Simulation summary

Calculations on the etch step SOCl2(g) → Cl (on 1 Ge) + SOCl (on 1 Ge and 1 O) (SOCl2 breaking its S-Cl bond) on bare rutile GeO2(110) (1.07 nm² cell) with rev-vdW-DF2//r2SCAN+rVV10 (remark: not checked against measurements; sensitive to the slab's thickness) yield a reactant adsorption energy (negative if bound) of -0.88 eV and a ΔE_rxn from isolated reactants to product of -1.41 eV.
With ωB97M-V//r2SCAN+rVV10, we obtain for the ligand transfer F* + SnCl4 → Cl* + SnFCl3, which hands Cl to a top In atom (originally bonded to 6 F) on InF₃ surface with (011̄2) orientation (1.17 nm² surface cell) (remark: not checked against measurements) an adsorption energy before reaction (negative if bound) of -1.44 eV, a ΔEr from isolated reactants to desorbed products of 0.02 eV, an E(adsorbed products) − E(separated reactants) of -0.50 eV and a product desorption energy of 0.52 eV.
Calculations on the etch step (*Ge)2(*SiH)Ge• + CH3F(g) → (*Ge)2(*SiH)GeF + CH3(g) (the dangling bond taking F from CH3F) on H-terminated Si₀.₅Ge₀.₅(100)-(2×1) with one H per dimer atom (1.22 nm² surface cell) with HSE06-D3(BJ)//r2SCAN+rVV10 (remark: not checked against measurements; one random arrangement of the alloy) yield a reactant adsorption energy (negative if bound) of -0.21 eV, a relative energy of the separated products (separated reactants = 0) of 0.12 eV, a final-state energy relative to the separated reactants (products still adsorbed) of -0.04 eV and a desorption energy of the gas-phase product of 0.16 eV.
Calculations on the reaction SiCl4(g) + H* → SiCl3* + HCl(g) (exchange with a surface group; the two bonds swap partners) at a surface Si atom on Si(001)-(2×1)-H surface (2.36 nm² surface cell) with r2SCAN+rVV10 (remark: not checked against measurements) yield an adsorption energy before reaction (negative if bound) of -0.29 eV, a reaction energy after desorption of the gaseous product, relative to the separated reactants of 0.47 eV, a reaction energy excluding product desorption (separated reactants to adsorbed products) of 0.30 eV and a desorption energy of the gaseous product of 0.17 eV.